Relaxed structures from a DFT study of the reaction O-H* + O-Ge(OH)3* → (O)2Ge(OH)2* + H2O (condensation; following O-H* + GeCl4 → O-GeCl3* + HCl and then O-GeCl3* + H2O → O-GeCl2(OH)* + HCl and then O-GeCl2(OH)* + H2O → O-GeCl(OH)2* + HCl and then O-GeCl(OH)2* + H2O → O-Ge(OH)3* + HCl; the grafted Ge is bonded to one O and two OH of the surface) on hydroxylated α-Al2O3(0001), with 15.3 bridging OH per nm²

They can include metastable forms, forms that only their symmetry keeps from distorting, and reference structures, such as a clean host or a free molecule. Many lattices were held, and may come from another functional. Learned potentials proposed many of the starting structures, and made any amorphous part.

A slab (49 Al, 2 Cl, 1 Ge, 21 H and 85 O atoms), relaxed in r2SCAN+rVV10 with the first 35 atoms held:
158
Lattice="12.5758 0 0 -6.2879 10.891 0 0 0 22.5" pbc="T T F"
Al 0.001 0 6
Al 8.085 1.556 6
Al 3.594 3.112 6
Al -0.897 4.668 6
Al 7.187 6.224 6
Al 2.696 7.78 6
Al -1.796 9.335 6
O 11.002 0.59 6.137
O 1.299 1.069 6.137
O 3.871 1.453 6.137
O 6.511 2.146 6.137
O 9.383 2.625 6.137
O -0.621 3.009 6.137
O 2.019 3.702 6.137
O 4.892 4.181 6.137
O 7.464 4.565 6.137
O -2.472 5.258 6.137
O 0.401 5.737 6.137
O 2.972 6.121 6.137
O 5.612 6.814 6.137
O -4.091 7.293 6.137
O -1.519 7.677 6.137
O 1.121 8.369 6.137
O 3.994 8.848 6.137
O 6.565 9.233 6.137
O -3.37 9.925 6.137
O -0.498 10.404 6.137
O 2.074 10.788 6.137
Al 5.39 1.038 7.002
Al 0.899 2.594 7.002
Al 8.984 4.149 7.002
Al 4.492 5.705 7.002
Al 0.001 7.261 7.002
Al -4.49 8.817 7.002
Al 3.594 10.373 7.002
Al 2.694 0.516 7.28
Al 10.778 2.072 7.281
Al 6.292 3.63 7.278
Al 1.796 5.19 7.275
Al -2.695 6.744 7.278
Al 5.391 8.299 7.279
Al 0.899 9.855 7.28
O 4.273 0.071 8.285
O 6.785 0.56 8.28
O 9.598 0.932 8.28
O -0.216 1.624 8.285
O 2.294 2.116 8.281
O 5.107 2.488 8.281
O 7.872 3.174 8.282
O 10.386 3.663 8.28
O 0.613 4.042 8.282
O 3.379 4.73 8.273
O 5.892 5.222 8.276
O 8.703 5.595 8.276
O -1.116 6.292 8.273
O 1.397 6.785 8.274
O 4.213 7.156 8.268
O 6.974 7.844 8.276
O -3.095 8.341 8.273
O -0.285 8.716 8.277
O 2.477 9.404 8.277
O 4.99 9.895 8.276
O -4.777 10.269 8.278
Al 3.598 3.112 9.135
Al -0.905 4.67 9.145
Al 8.087 1.55 9.159
Al 7.196 6.221 9.151
Al 2.702 7.787 9.152
Al -1.802 9.335 9.157
Al 6.284 10.885 9.154
Al 5.388 1.034 9.615
Al 0.891 2.582 9.601
Al 8.982 4.14 9.614
Al 4.512 5.712 9.59
Al -0.01 7.282 9.6
Al -4.496 8.813 9.609
Al 3.588 10.37 9.617
O 0.204 5.629 10.436
O 2.983 6.348 10.408
O 5.812 6.696 10.449
O -1.53 7.906 10.448
O 8.356 0.122 10.464
O 11.185 0.475 10.47
O 1.104 0.96 10.47
O 3.851 1.686 10.467
O 6.69 2.036 10.471
O 9.205 2.517 10.477
O -0.592 3.229 10.503
O 2.197 3.609 10.463
O 4.696 4.08 10.47
O 7.462 4.782 10.461
O -2.278 5.13 10.456
O 8.306 7.18 10.456
O 1.307 8.248 10.467
O 3.802 8.736 10.458
O 6.557 9.446 10.459
O -3.192 9.813 10.464
O -0.691 10.297 10.471
Al 1.802 5.252 11.237
Al 2.68 0.51 11.385
Al 10.79 2.065 11.417
Al 6.295 3.626 11.401
Al -2.687 6.738 11.376
Al 5.384 8.272 11.4
Al 0.9 9.85 11.401
Al 8.065 1.572 11.733
Al 3.582 3.129 11.691
Al -0.9 4.687 11.721
Al 7.175 6.237 11.718
Al 2.671 7.79 11.749
Al -1.822 9.362 11.735
Al 6.243 10.856 11.723
O 4.227 7.302 12.507
O 4.035 0.011 12.613
O 6.925 0.448 12.597
O 9.606 1.108 12.575
O 2.353 2.085 12.578
O 5.085 2.666 12.575
O 7.653 3.097 12.628
O -1.98 3.551 12.628
O 3.193 4.696 12.614
O 6.022 5.115 12.587
H 3.972 5.3 12.613
O 8.717 5.751 12.552
O -1.315 6.211 12.566
O 1.597 6.591 12.585
H -0.584 6.846 12.647
O 6.774 7.753 12.615
O -2.942 8.218 12.606
H 7.532 8.361 12.643
O -0.278 8.875 12.552
O 2.257 9.312 12.625
O 5.113 9.744 12.592
O -4.77 10.45 12.557
H 4.793 0.62 12.662
O -0.446 1.464 12.665
H 0.407 1.905 12.746
H 8.391 3.73 12.66
O 0.718 4.35 12.674
H 3.023 9.909 12.672
H 1.083 3.448 12.755
H -2.57 7.939 13.448
H 7.246 0.165 13.458
H 9.774 1.321 13.494
H 2.613 1.932 13.496
H 5.227 2.889 13.497
H -1.639 3.326 13.498
H 6.331 4.879 13.466
H 8.903 5.975 13.465
H 4.286 7.265 13.47
H -0.046 8.914 13.482
H 5.405 9.45 13.459
H -4.568 10.591 13.483
Ge 1.862 5.555 14.04
O 3.256 6.415 14.804
Cl 2.112 3.654 15.267
Cl 0.204 6.317 15.286
H 3.29 6.18 15.737

A slab (49 Al, 1 Cl, 1 Ge, 22 H and 86 O atoms), relaxed in r2SCAN+rVV10 with the first 35 atoms held:
159
Lattice="12.5758 0 0 -6.2879 10.891 0 0 0 22.5" pbc="T T F"
Al 0.001 0 6
Al 8.085 1.556 6
Al 3.594 3.112 6
Al -0.897 4.668 6
Al 7.187 6.224 6
Al 2.696 7.78 6
Al -1.796 9.335 6
O 11.002 0.59 6.137
O 1.299 1.069 6.137
O 3.871 1.453 6.137
O 6.511 2.146 6.137
O 9.383 2.625 6.137
O -0.621 3.009 6.137
O 2.019 3.702 6.137
O 4.892 4.181 6.137
O 7.464 4.565 6.137
O -2.472 5.258 6.137
O 0.401 5.737 6.137
O 2.972 6.121 6.137
O 5.612 6.814 6.137
O -4.091 7.293 6.137
O -1.519 7.677 6.137
O 1.121 8.369 6.137
O 3.994 8.848 6.137
O 6.565 9.233 6.137
O -3.37 9.925 6.137
O -0.498 10.404 6.137
O 2.074 10.788 6.137
Al 5.39 1.038 7.002
Al 0.899 2.594 7.002
Al 8.984 4.149 7.002
Al 4.492 5.705 7.002
Al 0.001 7.261 7.002
Al -4.49 8.817 7.002
Al 3.594 10.373 7.002
Al 2.694 0.516 7.28
Al 10.778 2.073 7.28
Al 6.292 3.63 7.278
Al 1.797 5.19 7.275
Al -2.695 6.744 7.278
Al 5.391 8.299 7.279
Al 0.899 9.855 7.28
O 4.274 0.071 8.286
O 6.785 0.559 8.28
O 9.599 0.931 8.279
O -0.214 1.622 8.283
O 2.295 2.116 8.282
O 5.107 2.488 8.282
O 7.871 3.174 8.282
O 10.384 3.665 8.277
O 0.615 4.042 8.281
O 3.38 4.73 8.273
O 5.892 5.222 8.276
O 8.703 5.595 8.276
O -1.118 6.293 8.271
O 1.397 6.786 8.273
O 4.213 7.155 8.27
O 6.974 7.845 8.276
O -3.094 8.342 8.274
O -0.285 8.716 8.279
O 2.477 9.403 8.278
O 4.991 9.894 8.275
O -4.776 10.269 8.279
Al 3.598 3.112 9.137
Al -0.906 4.671 9.144
Al 8.088 1.55 9.158
Al 7.195 6.221 9.15
Al 2.701 7.785 9.154
Al -1.802 9.336 9.159
Al 6.285 10.885 9.153
Al 5.389 1.033 9.616
Al 0.893 2.584 9.601
Al 8.982 4.142 9.613
Al 4.51 5.711 9.591
Al -0.011 7.283 9.599
Al -4.493 8.813 9.61
Al 3.588 10.367 9.615
O 0.198 5.638 10.429
O 2.977 6.34 10.413
O 5.813 6.696 10.446
O 8.358 0.12 10.464
O 11.187 0.473 10.468
O 1.107 0.963 10.475
O 3.853 1.684 10.473
O 6.692 2.034 10.471
O 9.204 2.516 10.473
O -0.602 3.226 10.484
O 2.206 3.609 10.462
O 4.698 4.08 10.473
O 7.463 4.782 10.462
O -2.28 5.131 10.459
O 8.308 7.18 10.458
O -1.529 7.906 10.451
O 1.308 8.243 10.472
O 3.802 8.734 10.456
O 6.559 9.448 10.459
O -3.19 9.813 10.468
O -0.688 10.296 10.473
Al 1.784 5.244 11.245
Al 2.684 0.51 11.391
Al 10.79 2.065 11.406
Al 6.298 3.625 11.4
Al -2.683 6.736 11.381
Al 5.386 8.274 11.397
Al 0.904 9.847 11.402
Al 8.067 1.571 11.73
Al 3.584 3.128 11.696
Al -0.898 4.682 11.719
Al 7.177 6.239 11.716
Al -1.818 9.36 11.736
Al 6.245 10.859 11.722
Al 2.674 7.782 11.751
O 4.238 7.309 12.499
O 4.039 0.007 12.618
O 6.931 0.445 12.6
O 9.61 1.106 12.571
O 2.36 2.091 12.592
O 5.092 2.663 12.575
O 7.656 3.095 12.627
O -1.987 3.547 12.621
O 0.709 4.346 12.604
O 3.233 4.701 12.639
O 6.021 5.118 12.581
H 4.024 5.289 12.586
O 8.716 5.752 12.554
O -1.312 6.203 12.583
O 1.62 6.578 12.613
O 6.779 7.756 12.613
O -2.937 8.216 12.61
H 7.54 8.361 12.638
O -0.273 8.873 12.554
O 2.262 9.307 12.628
O 5.118 9.747 12.595
O -4.768 10.451 12.559
H 4.796 0.618 12.665
O -0.44 1.473 12.66
H 0.416 1.915 12.713
H 1.063 3.454 12.747
H 8.394 3.729 12.66
H -0.57 6.826 12.664
H 3.031 9.902 12.67
H -2.556 7.933 13.447
H 7.263 0.159 13.455
H 9.775 1.332 13.487
H 2.607 1.966 13.516
H 5.241 2.891 13.494
H -1.629 3.31 13.481
H 6.307 4.899 13.472
H 8.895 5.985 13.467
H 4.284 7.25 13.466
H -0.04 8.919 13.483
H 5.423 9.436 13.451
H -4.563 10.589 13.483
Ge 2.011 5.543 14.049
O 3.431 6.376 14.813
O 2.055 3.927 14.866
Cl 0.407 6.386 15.401
H 1.466 3.988 15.628
H 3.149 6.724 15.665

A slab (49 Al, 1 Cl, 1 Ge, 22 H and 86 O atoms), relaxed in r2SCAN+rVV10 with the first 35 atoms held:
159
Lattice="12.5758 0 0 -6.2879 10.891 0 0 0 22.5" pbc="T T F"
Al 0.001 0 6
Al 8.085 1.556 6
Al 3.594 3.112 6
Al -0.897 4.668 6
Al 7.187 6.224 6
Al 2.696 7.78 6
Al -1.796 9.335 6
O 11.002 0.59 6.137
O 1.299 1.069 6.137
O 3.871 1.453 6.137
O 6.511 2.146 6.137
O 9.383 2.625 6.137
O -0.621 3.009 6.137
O 2.019 3.702 6.137
O 4.892 4.181 6.137
O 7.464 4.565 6.137
O -2.472 5.258 6.137
O 0.401 5.737 6.137
O 2.972 6.121 6.137
O 5.612 6.814 6.137
O -4.091 7.293 6.137
O -1.519 7.677 6.137
O 1.121 8.369 6.137
O 3.994 8.848 6.137
O 6.565 9.233 6.137
O -3.37 9.925 6.137
O -0.498 10.404 6.137
O 2.074 10.788 6.137
Al 5.39 1.038 7.002
Al 0.899 2.594 7.002
Al 8.984 4.149 7.002
Al 4.492 5.705 7.002
Al 0.001 7.261 7.002
Al -4.49 8.817 7.002
Al 3.594 10.373 7.002
Al 2.694 0.517 7.28
Al 10.778 2.072 7.28
Al 6.291 3.63 7.279
Al 1.797 5.19 7.275
Al -2.695 6.744 7.278
Al 5.391 8.298 7.28
Al 0.899 9.855 7.28
O 4.273 0.07 8.284
O 6.785 0.559 8.28
O 9.598 0.932 8.279
O -0.216 1.623 8.284
O 2.294 2.114 8.279
O 5.107 2.487 8.28
O 7.872 3.175 8.282
O 10.385 3.666 8.281
O 0.613 4.042 8.279
O 3.379 4.73 8.272
O 5.893 5.224 8.275
O 8.704 5.596 8.278
O -1.117 6.292 8.275
O 1.396 6.785 8.273
O 4.214 7.156 8.268
O 6.973 7.844 8.278
O -3.095 8.34 8.275
O -0.287 8.714 8.277
O 2.478 9.404 8.278
O 4.99 9.894 8.276
O -4.777 10.268 8.28
Al 3.597 3.112 9.137
Al -0.901 4.67 9.142
Al 8.087 1.551 9.158
Al 7.194 6.221 9.152
Al 2.702 7.785 9.153
Al -1.802 9.335 9.156
Al 6.284 10.885 9.155
Al 5.386 1.036 9.615
Al 0.893 2.582 9.6
Al 8.983 4.143 9.614
Al 4.509 5.711 9.593
Al -0.007 7.278 9.597
Al -4.499 8.815 9.61
Al 3.588 10.367 9.617
O 0.206 5.628 10.439
O 2.979 6.349 10.408
O 8.357 0.123 10.462
O 11.184 0.474 10.469
O 1.102 0.96 10.47
O 3.852 1.685 10.469
O 6.691 2.035 10.47
O 9.205 2.519 10.476
O -0.599 3.227 10.493
O 2.196 3.605 10.455
O 4.703 4.077 10.461
O 7.465 4.784 10.464
O -2.278 5.135 10.468
O 5.808 6.695 10.455
O 8.305 7.181 10.459
O -1.527 7.901 10.457
O 1.304 8.251 10.462
O 3.801 8.735 10.461
O 6.555 9.445 10.463
O -3.191 9.813 10.465
O -0.691 10.297 10.469
Al 1.814 5.242 11.264
Al 2.679 0.515 11.389
Al 10.788 2.065 11.411
Al 6.294 3.626 11.4
Al -2.693 6.74 11.38
Al 5.377 8.269 11.41
Al 0.902 9.85 11.395
Al 8.064 1.572 11.731
Al 3.583 3.138 11.694
Al -0.893 4.68 11.71
Al 7.173 6.237 11.718
Al 2.663 7.784 11.748
Al -1.821 9.37 11.731
Al 6.241 10.856 11.722
H -0.559 6.884 12.531
O 4.216 7.3 12.521
O 4.036 0.011 12.616
O 6.926 0.444 12.596
O 9.607 1.112 12.573
O 2.354 2.086 12.58
O 5.087 2.664 12.575
O 7.655 3.095 12.628
O -1.978 3.559 12.632
O 3.184 4.693 12.584
O 6.033 5.112 12.592
H 3.941 5.317 12.601
O 8.722 5.762 12.563
O -1.278 6.224 12.592
O 1.578 6.598 12.576
O 6.773 7.752 12.618
O -2.94 8.221 12.602
H 7.523 8.37 12.641
O -0.279 8.87 12.552
O 2.253 9.31 12.621
O 5.111 9.745 12.596
O -4.772 10.45 12.561
H 4.788 0.627 12.666
O -0.446 1.47 12.659
H 0.408 1.912 12.729
H 8.397 3.723 12.664
O 0.703 4.341 12.658
H 3.023 9.904 12.67
H 1.09 3.452 12.765
H 7.257 0.164 13.454
H 9.773 1.321 13.493
H 2.613 1.946 13.5
H 5.219 2.904 13.494
H -1.612 3.301 13.483
H 6.356 4.863 13.462
H 8.861 6.022 13.475
H 4.235 7.276 13.487
H -2.585 7.972 13.46
H -0.043 8.951 13.478
H 5.399 9.456 13.465
H -4.579 10.611 13.485
Ge 1.712 5.629 14.097
H -0.501 6.057 14.336
O 3.055 6.544 14.871
O 0.237 6.091 14.967
Cl 2.119 3.718 15.281
H 3.284 6.108 15.699

A slab (49 Al, 1 Cl, 1 Ge, 22 H and 86 O atoms), relaxed in r2SCAN+rVV10 with the first 35 atoms held:
159
Lattice="12.5758 0 0 -6.2879 10.891 0 0 0 22.5" pbc="T T F"
Al 0.001 0 6
Al 8.085 1.556 6
Al 3.594 3.112 6
Al -0.897 4.668 6
Al 7.187 6.224 6
Al 2.696 7.78 6
Al -1.796 9.335 6
O 11.002 0.59 6.137
O 1.299 1.069 6.137
O 3.871 1.453 6.137
O 6.511 2.146 6.137
O 9.383 2.625 6.137
O -0.621 3.009 6.137
O 2.019 3.702 6.137
O 4.892 4.181 6.137
O 7.464 4.565 6.137
O -2.472 5.258 6.137
O 0.401 5.737 6.137
O 2.972 6.121 6.137
O 5.612 6.814 6.137
O -4.091 7.293 6.137
O -1.519 7.677 6.137
O 1.121 8.369 6.137
O 3.994 8.848 6.137
O 6.565 9.233 6.137
O -3.37 9.925 6.137
O -0.498 10.404 6.137
O 2.074 10.788 6.137
Al 5.39 1.038 7.002
Al 0.899 2.594 7.002
Al 8.984 4.149 7.002
Al 4.492 5.705 7.002
Al 0.001 7.261 7.002
Al -4.49 8.817 7.002
Al 3.594 10.373 7.002
Al 2.695 0.516 7.279
Al 10.778 2.071 7.281
Al 6.293 3.629 7.279
Al 1.797 5.19 7.273
Al -2.694 6.745 7.279
Al 5.391 8.298 7.279
Al 0.898 9.856 7.281
O 4.271 0.073 8.281
O 6.785 0.563 8.277
O 9.599 0.932 8.28
O -0.215 1.621 8.284
O 2.294 2.116 8.281
O 5.107 2.49 8.281
O 7.873 3.176 8.283
O 10.386 3.666 8.284
O 0.614 4.039 8.278
O 3.379 4.73 8.273
O 5.893 5.223 8.277
O 8.706 5.595 8.281
O -1.118 6.29 8.271
O 1.397 6.783 8.272
O 4.214 7.155 8.266
O 6.975 7.842 8.279
O -3.095 8.34 8.274
O -0.288 8.713 8.277
O 2.477 9.404 8.277
O 4.99 9.893 8.274
O -4.777 10.268 8.278
Al 3.598 3.112 9.136
Al -0.902 4.672 9.139
Al 2.699 7.787 9.147
Al 8.087 1.552 9.163
Al 7.199 6.22 9.153
Al -1.802 9.337 9.159
Al 6.285 10.881 9.152
Al 5.388 1.036 9.614
Al 0.893 2.579 9.598
Al 8.985 4.143 9.619
Al 4.514 5.712 9.587
Al -0.017 7.281 9.603
Al -4.491 8.808 9.612
Al 3.584 10.369 9.616
O 0.2 5.62 10.421
O 2.986 6.35 10.404
O 8.354 0.125 10.461
O 11.188 0.47 10.468
O 1.107 0.959 10.471
O 3.851 1.691 10.468
O 6.69 2.038 10.472
O 9.204 2.518 10.48
O -0.595 3.22 10.496
O 2.196 3.611 10.462
O 4.695 4.084 10.472
O 7.464 4.783 10.465
O -2.277 5.135 10.479
O 5.81 6.696 10.451
O 8.309 7.179 10.47
O -1.536 7.892 10.455
O 1.304 8.248 10.463
O 3.808 8.732 10.451
O 6.56 9.444 10.46
O -3.189 9.809 10.462
O -0.694 10.3 10.457
Al 1.797 5.261 11.223
Al 2.69 0.504 11.379
Al 10.785 2.054 11.41
Al 6.294 3.626 11.4
Al -2.685 6.737 11.417
Al 5.384 8.272 11.4
Al 0.894 9.852 11.413
Al 8.059 1.563 11.743
Al 3.58 3.139 11.695
Al -0.899 4.664 11.708
Al 7.167 6.237 11.716
Al 2.68 7.799 11.736
Al -1.798 9.355 11.731
Al 6.25 10.854 11.72
O 4.224 7.292 12.514
O 4.04 0.008 12.602
O 6.907 0.446 12.585
O 9.606 1.099 12.569
O 2.353 2.092 12.588
O 5.082 2.672 12.576
O 7.651 3.093 12.633
O -1.971 3.526 12.635
O 0.723 4.336 12.648
O 3.17 4.701 12.624
O 6.023 5.112 12.593
H 3.935 5.321 12.635
O 8.693 5.759 12.583
O -1.29 6.179 12.565
O 1.574 6.618 12.555
O 6.772 7.755 12.619
O -2.93 8.221 12.617
H 7.525 8.369 12.635
O -0.269 8.944 12.599
O 2.28 9.321 12.601
O 5.118 9.742 12.59
H 3.041 9.924 12.643
O -4.763 10.449 12.557
H 4.807 0.606 12.66
O -0.442 1.458 12.666
H 0.411 1.901 12.745
H 1.117 3.443 12.722
H 8.393 3.722 12.67
H -0.036 8.008 12.688
H 7.136 0.081 13.445
H 9.767 1.289 13.493
H 2.629 1.915 13.496
H 5.24 2.886 13.496
H -1.593 3.247 13.474
H 6.369 4.856 13.452
H 8.81 6.056 13.487
H -0.988 6.269 13.487
H 4.258 7.296 13.479
H -2.57 8.05 13.491
H 5.407 9.451 13.458
H -4.561 10.598 13.48
Ge 1.746 5.578 14.006
O 0.202 6.102 14.801
O 3.07 6.46 14.854
Cl 1.968 3.703 15.334
H 0.07 5.592 15.608
H 3.289 5.985 15.663

A slab (49 Al, 1 Ge, 23 H and 87 O atoms), relaxed in r2SCAN+rVV10 with the first 35 atoms held:
160
Lattice="12.5758 0 0 -6.2879 10.891 0 0 0 22.5" pbc="T T F"
Al 0.001 0 6
Al 8.085 1.556 6
Al 3.594 3.112 6
Al -0.897 4.668 6
Al 7.187 6.224 6
Al 2.696 7.78 6
Al -1.796 9.335 6
O 11.002 0.59 6.137
O 1.299 1.069 6.137
O 3.871 1.453 6.137
O 6.511 2.146 6.137
O 9.383 2.625 6.137
O -0.621 3.009 6.137
O 2.019 3.702 6.137
O 4.892 4.181 6.137
O 7.464 4.565 6.137
O -2.472 5.258 6.137
O 0.401 5.737 6.137
O 2.972 6.121 6.137
O 5.612 6.814 6.137
O -4.091 7.293 6.137
O -1.519 7.677 6.137
O 1.121 8.369 6.137
O 3.994 8.848 6.137
O 6.565 9.233 6.137
O -3.37 9.925 6.137
O -0.498 10.404 6.137
O 2.074 10.788 6.137
Al 5.39 1.038 7.002
Al 0.899 2.594 7.002
Al 8.984 4.149 7.002
Al 4.492 5.705 7.002
Al 0.001 7.261 7.002
Al -4.49 8.817 7.002
Al 3.594 10.373 7.002
Al 2.695 0.516 7.28
Al 10.778 2.072 7.281
Al 6.292 3.629 7.278
Al 1.797 5.19 7.274
Al -2.694 6.745 7.279
Al 5.391 8.298 7.278
Al 0.898 9.856 7.281
O 4.271 0.073 8.282
O 6.786 0.562 8.278
O 9.599 0.932 8.281
O -0.215 1.621 8.284
O 2.294 2.116 8.282
O 5.106 2.489 8.281
O 7.872 3.175 8.283
O 10.385 3.666 8.284
O 0.614 4.039 8.277
O 3.379 4.731 8.273
O 5.893 5.224 8.276
O 8.706 5.595 8.28
O -1.119 6.291 8.272
O 1.396 6.784 8.271
O 4.213 7.156 8.267
O 6.975 7.843 8.278
O -3.095 8.341 8.274
O -0.288 8.713 8.277
O 2.478 9.404 8.277
O 4.991 9.893 8.275
O -4.776 10.268 8.278
Al 3.597 3.112 9.139
Al -0.901 4.672 9.141
Al 2.697 7.785 9.146
Al 8.086 1.551 9.162
Al 7.199 6.221 9.151
Al -1.801 9.337 9.159
Al 6.286 10.882 9.151
Al 5.386 1.037 9.615
Al 0.893 2.581 9.599
Al 8.985 4.143 9.618
Al 4.51 5.712 9.587
Al -0.017 7.278 9.605
Al -4.489 8.81 9.611
Al 3.585 10.368 9.615
O 0.2 5.619 10.422
O 2.981 6.351 10.403
O 5.81 6.696 10.45
O 8.356 0.122 10.464
O 11.188 0.469 10.468
O 1.108 0.961 10.473
O 3.851 1.694 10.473
O 6.691 2.037 10.471
O 9.203 2.516 10.478
O -0.599 3.22 10.492
O 2.194 3.61 10.462
O 4.698 4.084 10.466
O 7.464 4.783 10.463
O -2.279 5.135 10.478
O 8.308 7.181 10.469
O -1.536 7.894 10.455
O 1.304 8.252 10.463
O 3.808 8.733 10.455
O 6.561 9.445 10.46
O -3.188 9.812 10.463
O -0.694 10.302 10.459
Al 1.797 5.256 11.241
Al 2.692 0.51 11.381
Al 10.785 2.054 11.405
Al 6.294 3.626 11.394
Al -2.685 6.737 11.414
Al 5.386 8.273 11.397
Al 0.894 9.851 11.413
Al 8.061 1.563 11.741
Al 3.577 3.153 11.701
Al -0.901 4.665 11.709
Al 7.167 6.237 11.713
Al 2.678 7.793 11.732
Al -1.799 9.357 11.731
Al 6.251 10.856 11.719
O 4.226 7.29 12.509
O 4.041 0.011 12.605
O 6.91 0.445 12.586
O 9.608 1.095 12.569
O 2.353 2.103 12.601
O 5.083 2.673 12.576
O 7.651 3.092 12.633
O -1.979 3.523 12.631
O 3.179 4.722 12.6
O 6.026 5.112 12.59
H 3.937 5.345 12.582
O 8.69 5.759 12.581
O -1.307 6.176 12.565
O 1.558 6.626 12.55
O 6.772 7.755 12.618
O -2.932 8.223 12.618
H 7.529 8.365 12.632
O -0.269 8.943 12.601
O 2.283 9.312 12.617
O 5.123 9.742 12.596
H 3.045 9.916 12.645
O -4.762 10.452 12.557
H 4.806 0.611 12.658
O -0.436 1.465 12.661
H 0.419 1.911 12.71
H 8.393 3.721 12.668
O 0.702 4.352 12.657
H -0.035 8.006 12.674
H 1.1 3.47 12.785
H 7.14 0.084 13.446
H 6.379 4.858 13.447
H 5.441 9.436 13.449
H 9.768 1.308 13.489
H 2.636 1.925 13.505
H 5.253 2.91 13.488
H -1.592 3.243 13.465
H 8.815 6.056 13.483
H -0.963 6.306 13.471
H 4.271 7.252 13.472
H -2.561 8.042 13.486
H -4.558 10.597 13.48
Ge 1.702 5.616 14.038
O 0.161 6.241 14.796
O 3.006 6.525 14.935
O 1.87 4.076 14.979
H 2.647 7.399 15.13
H -0.035 5.684 15.557
H 2.532 4.264 15.655

A slab (49 Al, 1 Ge, 23 H and 87 O atoms), relaxed in r2SCAN+rVV10 with the first 35 atoms held:
160
Lattice="12.5758 0 0 -6.2879 10.891 0 0 0 22.5" pbc="T T F"
Al 0.001 0 6
Al 8.085 1.556 6
Al 3.594 3.112 6
Al -0.897 4.668 6
Al 7.187 6.224 6
Al 2.696 7.78 6
Al -1.796 9.335 6
O 11.002 0.59 6.137
O 1.299 1.069 6.137
O 3.871 1.453 6.137
O 6.511 2.146 6.137
O 9.383 2.625 6.137
O -0.621 3.009 6.137
O 2.019 3.702 6.137
O 4.892 4.181 6.137
O 7.464 4.565 6.137
O -2.472 5.258 6.137
O 0.401 5.737 6.137
O 2.972 6.121 6.137
O 5.612 6.814 6.137
O -4.091 7.293 6.137
O -1.519 7.677 6.137
O 1.121 8.369 6.137
O 3.994 8.848 6.137
O 6.565 9.233 6.137
O -3.37 9.925 6.137
O -0.498 10.404 6.137
O 2.074 10.788 6.137
Al 5.39 1.038 7.002
Al 0.899 2.594 7.002
Al 8.984 4.149 7.002
Al 4.492 5.705 7.002
Al 0.001 7.261 7.002
Al -4.49 8.817 7.002
Al 3.594 10.373 7.002
Al 2.695 0.517 7.28
Al 10.778 2.073 7.281
Al 6.292 3.629 7.28
Al 1.796 5.189 7.274
Al -2.695 6.744 7.279
Al 5.392 8.299 7.278
Al 0.897 9.856 7.281
O 4.272 0.072 8.283
O 6.786 0.561 8.279
O 9.598 0.931 8.282
O -0.216 1.621 8.284
O 2.294 2.115 8.281
O 5.106 2.488 8.282
O 7.872 3.175 8.284
O 10.385 3.665 8.283
O 0.613 4.039 8.276
O 3.378 4.731 8.274
O 5.893 5.224 8.275
O 8.705 5.595 8.279
O -1.118 6.291 8.271
O 1.395 6.785 8.271
O 4.213 7.157 8.266
O 6.975 7.844 8.278
O -3.095 8.34 8.274
O -0.287 8.713 8.278
O 2.478 9.405 8.277
O 4.991 9.894 8.276
O -4.776 10.268 8.278
Al 3.597 3.112 9.142
Al -0.901 4.672 9.141
Al 2.697 7.785 9.141
Al 8.085 1.551 9.164
Al 7.198 6.22 9.15
Al -1.801 9.337 9.159
Al 6.287 10.883 9.151
Al 5.385 1.037 9.616
Al 0.892 2.584 9.6
Al 8.984 4.142 9.618
Al 4.509 5.71 9.588
Al -0.016 7.277 9.604
Al -4.489 8.811 9.61
Al 3.586 10.371 9.615
O 0.201 5.62 10.422
O 2.981 6.355 10.405
O 5.808 6.697 10.449
O 8.357 0.118 10.471
O 11.187 0.47 10.47
O 1.108 0.961 10.473
O 3.851 1.694 10.474
O 6.69 2.034 10.474
O 9.202 2.515 10.479
O -0.601 3.222 10.492
O 2.191 3.609 10.463
O 4.699 4.081 10.464
O 7.463 4.782 10.464
O -2.28 5.137 10.473
O 8.306 7.18 10.467
O -1.536 7.895 10.454
O 1.305 8.257 10.462
O 3.809 8.736 10.456
O 6.562 9.446 10.459
O -3.188 9.813 10.463
O -0.693 10.301 10.461
Al 1.798 5.251 11.255
Al 2.692 0.512 11.384
Al 10.786 2.058 11.409
Al 6.291 3.623 11.399
Al -2.69 6.737 11.41
Al 5.391 8.276 11.39
Al 0.893 9.847 11.416
Al 8.062 1.561 11.742
Al 3.572 3.157 11.704
Al -0.902 4.67 11.708
Al 7.166 6.235 11.713
Al 2.684 7.791 11.718
Al -1.801 9.358 11.731
Al 6.251 10.861 11.719
O 1.551 6.638 12.537
O 4.231 7.289 12.511
O 4.042 0.009 12.608
O 6.914 0.437 12.588
O 9.61 1.096 12.574
O 2.357 2.099 12.606
O 5.078 2.676 12.581
O 7.651 3.09 12.633
O -1.985 3.531 12.627
O 3.174 4.73 12.583
O 6.025 5.112 12.59
H 3.939 5.342 12.572
O 8.691 5.759 12.578
O -1.304 6.191 12.554
O 6.771 7.755 12.617
H -0.062 7.981 12.626
O -2.941 8.227 12.61
H 7.53 8.363 12.632
O -0.271 8.928 12.604
O 2.288 9.298 12.634
O 5.126 9.743 12.597
O -4.764 10.452 12.558
H 4.802 0.615 12.662
O -0.43 1.474 12.657
H 0.426 1.923 12.686
H 8.392 3.719 12.667
O 0.687 4.377 12.67
H 3.048 9.907 12.656
H 1.078 3.505 12.85
H 5.457 9.443 13.448
H 7.143 0.092 13.455
H 9.766 1.32 13.492
H 2.66 1.92 13.504
H 5.223 2.931 13.494
H -1.612 3.276 13.475
H 6.362 4.861 13.454
H 8.818 6.035 13.487
H -1.016 6.277 13.484
H 4.324 7.305 13.468
H -2.59 8.044 13.485
H -4.564 10.612 13.48
Ge 1.68 5.697 14.069
H 2.538 7.743 14.613
O 0.054 6.06 14.84
O 2.112 4.184 14.94
O 2.747 6.863 14.962
H 0.188 6.797 15.447
H 1.682 4.242 15.802
